Calculated properties

Crystal & System & Method & Remark & Result \\
\hline
ruthenium thermal ALD on the Ru(0001) surface by alternating RuH2(PF3)4 and CH3CH(CH3)OH pulses & doses: 10 Pa for 2 s then 100 Pa for 10 s, with 5 s purges & a mean-field microkinetic model on optB88-vdW//rev-vdW-DF2 (worse than guessing on published processes) & this model missed its lab check; unlimited, CVD-like growth from an endless supply of gas, with solid C favoured; not yet steady & net Ru growth per cycle (400 °C) 0.67 atoms/nm² \\
thermal ALD of RuSi on Ru/Si-terminated CsCl-type RuSi(110) from Ru(dmbd)(CO)3, then SiH3N(CH3)2 & doses: 10 Pa for 2 s then 100 Pa for 10 s, with 5 s purges, dmbd: 2,3-dimethylbutadiene & a mean-field microkinetic model on rev-vdW-DF2 (worse than guessing on published processes) & this model missed its lab check; growth from the precursor alone may be false; the model has no sink for the precursor's carbon, so any that stays limits growth; no growth of RuSi, with solid C favoured; that may be false, as this functional puts deposition too far uphill & net Ru growth per cycle (100 °C) 0.00 atoms/nm²; net Si growth per cycle (100 °C) 0.00 atoms/nm² \\